First-principles data

r2SCAN meta-GGA predicts that MnNi15Al4 [P4/mmm] has a number of 3d electrons per manganese atom in filled states of 5.7, an occupied Mn 3d band center relative to the Fermi level of -2.58 eV, a number of 3d electrons per nickel atom in filled states of 8.8, an occupied Ni 3d band center relative to the Fermi level of -2.08 eV, a number of 3p electrons per aluminum atom in filled states of 2.4 and an occupied Al 3p band center relative to the Fermi level of -4.35 eV.

r²SCAN+rVV10 predicts that tetragonal Cm<sub>2</sub>Sb [I4/mmm, #139] has a Cm 6d electron count per atom (filled states) of 2.3, a mean energy of the occupied curium 6d states measured from E<sub>F</sub> of -2.23 eV, a Cm 5f electron count per atom (filled states) of 7.1, a mean energy of the occupied curium 5f states measured from E<sub>F</sub> of -4.14 eV, a number of 5s electrons per antimony atom in filled states of 1.4 and an occupied Sb 5s band center relative to the Fermi level of -9.92 eV.

r²SCAN+U gives KPbCeBr6 [P-31c] a number of 4f electrons per cerium atom in filled states of 1.2, an occupied Ce 4f band center relative to the valence band maximum of -0.16 eV, a number of 4p electrons per bromine atom in filled states of 5.4 and an occupied Br 4p band center relative to the valence band maximum of -2.26 eV.

r2SCAN meta-GGA predicts that hexagonal LaGdZn<sub>6</sub>Si<sub>3</sub> [P-6, #174] has a number of 5d electrons per lanthanum atom in filled states of 2.7, an occupied La 5d band center relative to the Fermi level of -3.06 eV, a number of 4f electrons per lanthanum atom in filled states of 0.2, an occupied La 4f band center relative to the Fermi level of -2.11 eV, a number of 5d electrons per gadolinium atom in filled states of 2.6 and an occupied Gd 5d band center relative to the Fermi level of -2.99 eV.

r2SCAN meta-GGA gives Sr3ZnGe2O8 [P-3m1] a number of 2p electrons per oxygen atom in filled states of 5.2 and an occupied O 2p band center relative to the valence band maximum of -1.73 eV.

r2SCAN meta-GGA predicts that tetragonal HfNbMn<sub>2</sub> [I4/mmm, #139] has a number of 5d electrons per hafnium atom in filled states of 3.2, an occupied Hf 5d band center relative to the Fermi level of -1.96 eV, a number of 4d electrons per niobium atom in filled states of 4.6, an occupied Nb 4d band center relative to the Fermi level of -1.78 eV, a number of 3d electrons per manganese atom in filled states of 5.6 and an occupied Mn 3d band center relative to the Fermi level of -2.49 eV.

r²SCAN+rVV10 gives monoclinic In<sub>5</sub>Cl<sub>4</sub>F<sub>3</sub> [C2/m, #12] a number of 2p electrons per fluorine atom in filled states of 5.6 and an occupied F 2p band center relative to the valence band maximum of -5.22 eV.

r2SCAN meta-GGA gives orthorhombic LaMg<sub>2</sub>Co [Cmcm, #63] a number of 5d electrons per lanthanum atom in filled states of 2.9, an occupied La 5d band center relative to the Fermi level of -1.69 eV, a number of 4f electrons per lanthanum atom in filled states of 0.2, an occupied La 4f band center relative to the Fermi level of -1.12 eV, a number of 3d electrons per cobalt atom in filled states of 7.9 and an occupied Co 3d band center relative to the Fermi level of -1.99 eV.

r2SCAN meta-GGA predicts that orthorhombic ScFeIr [Imma, #74] has a number of 3d electrons per scandium atom in filled states of 1.9, an occupied Sc 3d band center relative to the Fermi level of -2.25 eV, a number of 3d electrons per iron atom in filled states of 6.6, an occupied Fe 3d band center relative to the Fermi level of -2.88 eV, a number of 5d electrons per iridium atom in filled states of 8.1 and an occupied Ir 5d band center relative to the Fermi level of -3.17 eV.

r²SCAN+U gives LiCuPtO4 [Imma] a number of 3d electrons per copper atom in filled states of 9.2, an occupied Cu 3d band center relative to the Fermi level of -3.84 eV, a number of 5d electrons per platinum atom in filled states of 7.4, an occupied Pt 5d band center relative to the Fermi level of -4.27 eV, a number of 2p electrons per oxygen atom in filled states of 4.9 and an occupied O 2p band center relative to the Fermi level of -3.68 eV.

r2SCAN meta-GGA predicts that orthorhombic Fe<sub>3</sub>RhIr<sub>2</sub> [Cmmm, #65] has a number of 3d electrons per iron atom in filled states of 6.4, an occupied Fe 3d band center relative to the Fermi level of -4.19 eV, a number of 4d electrons per rhodium atom in filled states of 8.4, an occupied Rh 4d band center relative to the Fermi level of -3.30 eV, a number of 5d electrons per iridium atom in filled states of 8.1 and an occupied Ir 5d band center relative to the Fermi level of -3.74 eV.

r2SCAN meta-GGA predicts that rhombohedral Ni<sub>3</sub>AgSb<sub>8</sub> [R-3, #148] has a number of 3d electrons per nickel atom in filled states of 8.9, an occupied Ni 3d band center relative to the Fermi level of -2.39 eV, a number of 4d electrons per silver atom in filled states of 9.7, an occupied Ag 4d band center relative to the Fermi level of -5.54 eV, a number of 5s electrons per antimony atom in filled states of 1.8 and an occupied Sb 5s band center relative to the Fermi level of -9.35 eV.

r2SCAN meta-GGA predicts that trigonal Zr<sub>4</sub>Bi<sub>2</sub>AsP [P-3m1, #164] has a number of 4d electrons per zirconium atom in filled states of 3.1, an occupied Zr 4d band center relative to the Fermi level of -2.54 eV, a number of 6s electrons per bismuth atom in filled states of 1.6, an occupied Bi 6s band center relative to the Fermi level of -11.14 eV, a number of 6p electrons per bismuth atom in filled states of 3.6 and an occupied Bi 6p band center relative to the Fermi level of -2.73 eV.

r2SCAN meta-GGA predicts that MgGa3Sn [Pmmn] has a number of 5p electrons per tin atom in filled states of 2.3 and an occupied Sn 5p band center relative to the Fermi level of -3.14 eV.

r²SCAN+rVV10 predicts that monoclinic Na<sub>3</sub>CrV<sub>2</sub>Te<sub>6</sub> [C2/m, #12] has a number of 5p electrons per tellurium atom in filled states of 4.7 and an occupied Te 5p band center relative to the Fermi level of -2.57 eV.

r2SCAN meta-GGA predicts that trigonal Ta<sub>3</sub>VC<sub>2</sub>As<sub>2</sub> [P3m1, #156] has a number of 5d electrons per tantalum atom in filled states of 4.0, an occupied Ta 5d band center relative to the Fermi level of -4.21 eV, a number of 3d electrons per vanadium atom in filled states of 3.9, an occupied V 3d band center relative to the Fermi level of -2.86 eV, a number of 2p electrons per carbon atom in filled states of 3.3 and an occupied C 2p band center relative to the Fermi level of -5.12 eV.

r2SCAN meta-GGA gives rhombohedral La<sub>4</sub>InGa<sub>2</sub> [R-3m, #166] a number of 5p electrons per indium atom in filled states of 1.8, an occupied In 5p band center relative to the Fermi level of -1.63 eV, a number of 4s electrons per gallium atom in filled states of 1.2, an occupied Ga 4s band center relative to the Fermi level of -5.81 eV, a number of 4p electrons per gallium atom in filled states of 2.1 and an occupied Ga 4p band center relative to the Fermi level of -1.31 eV.

r2SCAN meta-GGA gives monoclinic BiTa(P<sub>2</sub>O<sub>7</sub>)<sub>2</sub> [P2<sub>1</sub>/c, #14] a number of 3p electrons per phosphorus atom in filled states of 1.1, an occupied P 3p band center relative to the valence band maximum of -5.75 eV, a number of 2p electrons per oxygen atom in filled states of 5.0 and an occupied O 2p band center relative to the valence band maximum of -3.29 eV.

r²SCAN+rVV10 predicts that rhombohedral K<sub>4</sub>PaNp<sub>3</sub>S<sub>8</sub> [R-3m, #166] has a number of 3p electrons per potassium atom in filled states of 6.0, an occupied K 3p band center relative to the Fermi level of -15.22 eV, a number of 6d electrons per protactinium atom in filled states of 2.4, a number of 5f electrons per protactinium atom in filled states of 1.8, an occupied Pa 5f band center relative to the Fermi level of -1.40 eV and a number of 6d electrons per neptunium atom in filled states of 2.0.

r²SCAN+rVV10 gives Cs2LiPbBr5 [Cmc21] a number of 5p electrons per cesium atom in filled states of 6.0, an occupied Cs 5p band center relative to the valence band maximum of -6.56 eV, a number of 6s electrons per lead atom in filled states of 2.0, an occupied Pb 6s band center relative to the valence band maximum of -6.26 eV, a number of 6p electrons per lead atom in filled states of 1.4 and a number of 4p electrons per bromine atom in filled states of 5.6.

r2SCAN meta-GGA predicts that orthorhombic TiFeNiPt [Pmmm, #47] has a number of 5d electrons per platinum atom in filled states of 8.9 and an occupied Pt 5d band center relative to the Fermi level of -4.55 eV.

r²SCAN+rVV10 gives tetragonal Tl<sub>2</sub>NbO<sub>3</sub>F [I4mm, #107] a number of 2p electrons per oxygen atom in filled states of 4.8, an occupied O 2p band center relative to the valence band maximum of -2.41 eV, a number of 2p electrons per fluorine atom in filled states of 5.6 and an occupied F 2p band center relative to the valence band maximum of -3.49 eV.

r²SCAN+rVV10 predicts that C22H24Cd2N10O12S2 [P-1] has a number of 4d electrons per cadmium atom in filled states of 10, an occupied Cd 4d band center relative to the valence band maximum of -6.34 eV, a number of 2p electrons per carbon atom in filled states of 2.8, an occupied C 2p band center relative to the valence band maximum of -4.68 eV, a number of 2p electrons per oxygen atom in filled states of 4.5 and an occupied O 2p band center relative to the valence band maximum of -3.22 eV.

r2SCAN meta-GGA predicts that monoclinic Sc<sub>3</sub>CoBi [P2<sub>1</sub>/m, #11] has a number of 3d electrons per scandium atom in filled states of 1.9, an occupied Sc 3d band center relative to the Fermi level of -1.61 eV, a number of 3d electrons per cobalt atom in filled states of 8.0, an occupied Co 3d band center relative to the Fermi level of -1.73 eV, a number of 6s electrons per bismuth atom in filled states of 1.7 and an occupied Bi 6s band center relative to the Fermi level of -11.40 eV.